Calculated properties

Na4CoPd3O8 in C2/m
functional: r2SCAN+U shifted to the HSE06 gap
calculated E<sub>onset</sub> − E<sub>g</sub>: 0.17 eV
photon energy at which the direct absorption coefficient reaches 10 μm⁻¹: 2.05 eV
ideal solar cell efficiency for a 0.5 μm thick absorber with direct absorption only: 25.1 %

HfOTiZr<sub>2</sub> in P4/mmm
functional: r2SCAN meta-GGA
incompressibility K: 139 GPa

CuSe<sub>5</sub>Sr<sub>2</sub>Zr in Cmc2<sub>1</sub>
functional: r2SCAN+rVV10
average Bader charge of Sr: 1.51 e
average Bader charge of Cu: 0.40 e
average Bader charge of Zr: 2.04 e
average Bader charge of Se: -1.09 e

CLa<sub>2</sub>MgSb in P4/mmm
functional: r2SCAN meta-GGA
heat of formation: -0.65 eV atom⁻¹

Br<sub>2</sub>I<sub>4</sub>Tl<sub>2</sub>V in C2/m
functional: r2SCAN+U+rVV10
first-neighbor distance r(V–Br): 2.38 Å
first-neighbor distance r(V–I): 2.77 Å
first-neighbor distance r(Tl–I): 3.47 Å

AgBr<sub>6</sub>Cs<sub>2</sub>Pu in Fm-3m
functional: r2SCAN+rVV10 shifted to the HSE06 gap
photon energy at which the direct absorption coefficient reaches 10 μm⁻¹: 4.74 eV
α<sub>direct</sub> at λ = 589 nm: 0.00 per μm
ideal solar cell efficiency for a 0.5 μm thick absorber with direct absorption only: 0.5 %

Au<sub>6</sub>Zn in P4/mmm
functional: r2SCAN meta-GGA
average Bader charge of Au: -0.12 e
average Bader charge of Zn: 0.73 e

BiMoNaO<sub>8</sub>S in I-4
functional: r2SCAN meta-GGA
EFG tensor eigenvalue V<sub>zz</sub> for Na: 0.33 ×10²¹ V/m²
electric field gradient asymmetry η at the sodium nucleus: 0.00
absolute value of the nuclear quadrupole coupling constant of sodium: 0.828 MHz
highest Na NQR frequency: 0.414 MHz
EFG tensor eigenvalue V<sub>zz</sub> for Bi: -21.4 ×10²¹ V/m²
electric field gradient asymmetry η at the bismuth nucleus: 0.00